Crystal; Space group; System; Functional; Theoretical band gap [eV]
Cd2SnO4; Pbam; +1.2% biaxial strain in the (100) plane; evGW@r2SCAN; 1.9